| compound | symmetry | theory | lowest photon energy hν with α ≥ 10 μm⁻¹ [eV] | R at 589 nm [%] | n(589 nm) | extinction coefficient at 589 nm | n(193 nm) | extinction coefficient at 193 nm |
|---|---|---|---|---|---|---|---|---|
| InRbF2Cl2 | P4/mmm, no. 123 | mBJ | 7.174 | 3.705 | 1.477 | 0.000 | 1.700 | 0.058 |